Computed values

Within r2SCAN, without spin-orbit coupling, over all directions, Ga2GeS (space group I-42d, no. 122) is found to have an average electron effective mass of 0.09 m₀.